HSE06 on r2SCAN+rVV10 geometries gives antipolar orthorhombic (Pbca) HfO2 co-doped with 3.12 cat.% La and 3.12 cat.% Nb (zero stress, one Hf30LaNbO64 special quasirandom structure (SQS)) (remark: not checked against measurements) a highest filled level relative to the polar Pca21 phase's (aligned at the anions) of -0.04 eV and a lowest empty level relative to the polar Pca21 phase's (aligned at the anions) of 0.00 eV.
HSE06 on r2SCAN+rVV10 geometries gives Sb-substituted m-phase ZrO2 (P21/c) with a Sb cation fraction of 18.8% and a compensating O-vacancy fraction of 4.69% (zero stress, one Zr26Sb6O61 special quasirandom structure (SQS)) (remark: not checked against measurements) a highest filled level relative to the polar Pca21 phase's (aligned at the anions) of 0.20 eV and a lowest empty level relative to the polar Pca21 phase's (aligned at the anions) of -0.37 eV.
HSE06 on r2SCAN+rVV10 geometries gives gallium and niobium co-doped ZrO2, monoclinic P21/c polymorph, 6.25% and 6.25% of cation sites respectively (zero stress, one Zr28Ga2Nb2O64 special quasirandom structure (SQS)) (remark: not checked against measurements) a highest filled level relative to the polar Pca21 phase's (aligned at the anions) of 0.03 eV and a lowest empty level relative to the polar Pca21 phase's (aligned at the anions) of -0.09 eV.
HSE06 on r2SCAN+rVV10 geometries predicts that Pb-substituted m-phase Hf0.5Zr0.5O2 (P21/c) with a Pb cation fraction of 6.25% and a compensating O-vacancy fraction of 3.12% (zero stress, one Hf15Zr15Pb2O62 special quasirandom structure (SQS)) (remark: not checked against measurements) has a highest filled level relative to the polar Pca21 phase's (aligned at the anions) of 0.03 eV and a lowest empty level relative to the polar Pca21 phase's (aligned at the anions) of 0.07 eV.
HSE06 on r2SCAN+rVV10 geometries gives the tetragonal P42/nmc phase of Hf0.5Zr0.5O2 with Y (12.5% of cation sites) and Ti (6.25% of cation sites), charge-balanced by vacancies on 3.12% of the O sublattice (zero stress, one Hf13Zr13Y4Ti2O62 special quasirandom structure (SQS)) (remark: not checked against measurements; the tetragonal cell is distorted, and is tetragonal only on average) a highest filled level relative to the polar Pca21 phase's (aligned at the anions) of -0.14 eV and a lowest empty level relative to the polar Pca21 phase's (aligned at the anions) of 0.37 eV.
HSE06 on r2SCAN+rVV10 geometries predicts that t-ZrO2:Mg (P42/nmc) with 6.25% Mg on the cation sublattice and 3.12% charge-compensating V_O on the O sublattice (zero stress, one Zr30Mg2O62 special quasirandom structure (SQS)) (remark: not checked against measurements) has a highest filled level relative to the polar Pca21 phase's (aligned at the anions) of -0.21 eV and a lowest empty level relative to the polar Pca21 phase's (aligned at the anions) of 0.20 eV.
HSE06 on r2SCAN+rVV10 geometries predicts that t-HfO2:Gd (P42/nmc) with 12.5% Gd on the cation sublattice and 3.12% charge-compensating V_O on the O sublattice (zero stress, one Hf28Gd4O62 special quasirandom structure (SQS)) (remark: not checked against measurements; the tetragonal cell is distorted, and is tetragonal only on average; 4f levels left out) has a highest filled level relative to the polar Pca21 phase's (aligned at the anions) of 0.05 eV and a lowest empty level relative to the polar Pca21 phase's (aligned at the anions) of 0.63 eV.
HSE06 on r2SCAN+rVV10 geometries predicts that antipolar ZrO2 (orthorhombic, Pbca, No. 61) with site occupancies of 3.12% Nb (cation) and 1.56% N (anion) (zero stress, one Zr31NbO63N special quasirandom structure (SQS)) (remark: not checked against measurements) has a highest filled level relative to the polar Pca21 phase's (aligned at the anions) of 0.18 eV and a lowest empty level relative to the polar Pca21 phase's (aligned at the anions) of 0.05 eV.
HSE06 on r2SCAN+rVV10 geometries predicts that antipolar orthorhombic (Pbca) HfO2 co-doped with 3.12 cat.% Y and 3.12 cat.% Ta (zero stress, one Hf30YTaO64 special quasirandom structure (SQS)) (remark: not checked against measurements) has a highest filled level relative to the polar Pca21 phase's (aligned at the anions) of -0.13 eV and a lowest empty level relative to the polar Pca21 phase's (aligned at the anions) of -0.05 eV.
HSE06 on r2SCAN+rVV10 geometries predicts that the nonpolar orthorhombic Pbcn polymorph of ZrO2 at cation fractions of 12.5% In and 12.5% Ta (zero stress, one Zr24In4Ta4O64 special quasirandom structure (SQS)) (remark: not checked against measurements) has a highest filled level relative to the polar Pca21 phase's (aligned at the anions) of -0.28 eV and a lowest empty level relative to the polar Pca21 phase's (aligned at the anions) of 0.08 eV.
HSE06 on r2SCAN+rVV10 geometries gives the nonpolar orthorhombic Pbcn polymorph of Hf0.5Zr0.5O2 at cation fractions of 3.12% In and 3.12% Ta (zero stress, one Hf15Zr15InTaO64 special quasirandom structure (SQS)) (remark: not checked against measurements) a highest filled level relative to the polar Pca21 phase's (aligned at the anions) of -0.37 eV and a lowest empty level relative to the polar Pca21 phase's (aligned at the anions) of 0.18 eV.
HSE06 on r2SCAN+rVV10 geometries predicts that the nonpolar orthorhombic Pbcn polymorph of ZrO2 at cation fractions of 6.25% In and 6.25% Ta (zero stress, one Zr28In2Ta2O64 special quasirandom structure (SQS)) (remark: not checked against measurements) has a highest filled level relative to the polar Pca21 phase's (aligned at the anions) of -0.29 eV and a lowest empty level relative to the polar Pca21 phase's (aligned at the anions) of 0.20 eV.